Calculations on an O atom (in C2H8AlHfO3; bonded to H, Al and Hf) of the adsorbed product of the step Hf-O-H* + AlMe3 → Hf-O-AlMe2* + CH4 (earlier: HfCl4 binds at O-H and loses Cl as HCl, then H2O replaces the grafted group's Cl with OH, releasing HCl (three times)) on α-cristobalite SiO2(101) surface with 4.9 single silanol groups per nm² (coverage 0.61 × 10¹⁴ cm⁻²) with r²SCAN ΔSCF on r²SCAN+rVV10 geometries (remark: its lab check passed, but had no case like this; the product may have lower forms) yield a core-level O 1s binding energy (from the vacuum level of the adsorbate-free surface, calibrated to one measured line) of 538.82 eV, a core-level O 1s binding-energy shift (relative to the substrate's own line) of 0.85 eV, an initial-state part of the O 1s shift (relative to the substrate's own line) of 0.63 eV and a final-state (screening) part of the O 1s shift (relative to the substrate's own line) of 0.22 eV.
Calculations on a surface O atom (bonded to 2 Al, and to Hf of the adsorbate; level with the adsorbate-free surface's top heavy atom; one of 2 alike) beside the adsorbed product of the step O-H* + O-Hf(NEtMe)3* → (O)2Hf(NEtMe)2* + HNEtMe (earlier: Hf(NEtMe)4 binds at O-H and loses NEtMe as HNEtMe) on hydroxylated (0001) surface of α-Al2O3 with a bridging OH density of 15.3 nm⁻² (coverage 0.73 × 10¹⁴ cm⁻²) with HSE06 ΔSCF on r²SCAN+rVV10 geometries (remark: its lab check passed, but had no case like this; the product may have lower forms) yield a core-level O 1s binding energy (from the vacuum level of the adsorbate-free surface, calibrated to one measured line) of 534.05 eV and a core-level O 1s binding-energy shift (relative to the substrate's own line) of -0.11 eV.